Computed values

ordered Ga$_{0.5}$Al$_{0.5}$P$_{0.5}$Sb$_{0.5}$ (space group Pmm2)
functional: PBE
lowest optical phonon at the zone centre (negative if imaginary): 91.84 cm⁻¹

La2FeAlO6 (space group P4/mmm), at 12 GPa
functional: TPSS
remark: doubtful
net magnetic moment: 0.15 μB per atom

face-centered cubic Ir, at 15 GPa
functional: PBE
density of states within about 0.2 eV of the Fermi level: 0.908 states/eV per atom
mean Fermi velocity: 7.971 10⁵ m/s

M'-YTaO$_4$, at 15 GPa
functional: PBE
longest distance from Ta to its first shell of neighbours: 2.217 Å
change in volume: -8.659 %

zirconium tungsten oxide ZrWO$_5$ (space group Pm), +1% biaxial strain in the (001) plane
functional: r2SCAN
longest distance from W to its first shell of neighbours: 2.128 Å
strain normal to the (001) plane: -0.410 %

iron nickel boride FeNiB$_2$ (space group P2$_1$/m)
functional: r2SCAN
density of states within about 0.2 eV of the Fermi level: 0.322 states/eV per atom

Ru$_2$Ir$_5$Co$_5$ intermetallic (space group P3m1), -1.5% biaxial strain in the (0001) plane
functional: PET-OMat-S (machine-learned potential)
volume: 12.8 Å³ per atom

ordered In$_2$Si$_{0.5}$Ge$_{1.5}$O$_7$ (space group R$\bar{3}$m), -3% uniaxial strain along [1-100]
functional: PBE
lattice constant a: 6.820 Å
lattice constant c: 16.97 Å
density: 6.639 g/cm³
mean distance to the nearest neighbour: 1.922 Å
shortest distance from Ge to its first shell of neighbours: 1.870 Å
longest distance from Ge to its first shell of neighbours: 1.943 Å

Ag$_2$CuSn intermetallic (space group Pmm2), +1% biaxial strain in the (010) plane
functional: PBE
lattice constant a: 4.765 Å
lattice constant b: 5.923 Å
lattice constant c: 5.125 Å
density: 9.138 g/cm³
mean distance to the nearest neighbour: 2.884 Å
shortest distance from Ag to its first shell of neighbours: 2.864 Å

La$_5$N$_4$Sb (space group C2/m), -1.5% biaxial strain in the (010) plane
functional: vdW-DF-cx
density of states within about 0.2 eV of the Fermi level: 0.178 states/eV per atom

Sc2PbHfO6 (space group Pmn21)
functional: MACE-MPA-0 (machine-learned potential)
lowest optical phonon at the zone centre (negative if imaginary): 68.40 cm⁻¹

ordered Sn$_{0.625}$Si$_{0.375}$ (space group P3m1), +0.75% biaxial strain in the (0001) plane
functional: PBEsol
lattice constant a: 4.329 Å
lattice constant c: 14.22 Å
density: 4.878 g/cm³
mean distance to the nearest neighbour: 2.592 Å
shortest distance from Sn to its first shell of neighbours: 2.608 Å
longest distance from Sn to its first shell of neighbours: 2.825 Å

SnSb2O6 (space group R3)
functional: PBE+D3(BJ)
mean electron effective mass: 1.30 electron masses

niobium titanium silicide NbTi$_3$Si$_4$ (space group Pmmm), +2.4% biaxial strain in the (001) plane
functional: LDA (VWN)
calculated band gap: 0.00 eV

TaCo$_7$ intermetallic (space group P4/mmm)
functional: PBEsol
largest spin moment on one atom: 1.794 μB

CdIn intermetallic (space group P$\bar{6}$m2)
functional: PW91
volume: 25.3 Å³ per atom